Simulation summary

compound & space group & case & theory & remark & result \\
\hline
rhodium silicide (RhSi) & No. 62 & diffusion of interstitial gold, lattice constants ordered as b < a < c & r²SCAN & - & Bader charge of Au (in the lowest state) -0.81 e; magnetic moment of Au (in the lowest state) 0 μB; relaxation volume (in the lowest state) 24.9 Å³; shortest Au-Si distance (in the lowest state) 2.38 Å; shortest Au-Rh distance (in the lowest state) 2.60 Å \\
cobalt disilicide (CoSi2) & No. 225 & one extra Au atom, occupying a Co site after displacing its Co atom & r²SCAN & - & Bader charge of Au -1.69 e; magnetic moment of Au 0 μB; relaxation volume 14.8 Å³; shortest Au-Si distance 2.50 Å; shortest Au-Co distance 2.66 Å \\
zirconium disilicide (ZrSi2) & No. 63 & Au_Zr & r²SCAN & - & Bader charge of Au -0.98 e; magnetic moment of Au 0 μB; relaxation volume 5.4 Å³; shortest Au-Si distance 2.35 Å \\
Au atom inserted into amorphous HfO2 & - & total cell charge -1, mean over cells of the lowest-energy site & r²SCAN & a learned potential made the glass & Bader charge of Au -0.58 e; net spin moment 0.0 μB \\